{"formula": "La2WReN6", "sg": "R-3", "xc": "r2SCAN meta-GGA", "density ρ [g/cm^3]": 9.74, "E_hull (compound itself excluded from the hull) [meV atom⁻¹]": 15, "DOS at E_F [per eV per atom]": 0.16}
{"formula": "In2SnO5 (100)", "sg": "Cmcm", "xc": "r2SCAN meta-GGA", "surface formation energy [J/m2]": 0.92}
{"formula": "Ti9O2N8", "sg": "C2/m", "xc": "r2SCAN meta-GGA", "elastic shear modulus [GPa]": 172, "E-modulus [GPa]": 423}
{"formula": "Si2OTeF4", "sg": "Cmcm", "xc": "r2SCAN+rVV10", "volume per atom [Å3/atom]": 17.5}
{"formula": "Zr9SiAs8", "sg": "R-3", "xc": "r2SCAN meta-GGA", "net spin moment [μ_B/atom]": 0.00}
{"formula": "Al3VO6 (011)", "sg": "Pna2_1", "xc": "r2SCAN+U", "remark": "may be polar", "surface formation energy [J/m2]": 1.53}
{"formula": "InAlSi2Se6", "sg": "I4/mcm", "xc": "r2SCAN+rVV10", "net spin moment [μ_B/atom]": 0.00}
{"formula": "ordered CdTe0.25Se0.75", "sg": "I-42m", "xc": "HSE06 hybrid DFT", "theoretical E_g (direct) [eV]": 1.42, "density ρ [g/cm^3]": 5.55}
{"formula": "Nb2Mo2O11", "sg": "P2_1/c", "xc": "HSE06 hybrid DFT", "theoretical bandgap energy [eV]": 3.00}
{"formula": "MgIr2PtGe2 (212)", "sg": "Pnma", "xc": "r2SCAN meta-GGA", "remark": "perhaps lowered by a distortion", "surface formation energy [J/m2]": 1.30}
{"formula": "Ru3Ga2Al2 (001)", "sg": "I4/mmm", "xc": "learned potential, on a structure that it relaxed and DFT didn't", "adsorption energy of CO predicted by a machine-learned interatomic potential on its own optimized structure, with no DFT optimization [eV]": -0.16}
{"formula": "Nb2Be17", "sg": "R-3m", "xc": "r2SCAN meta-GGA", "bulk modulus [GPa]": 144, "measured": "bulk modulus 141 GPa (hR19)"}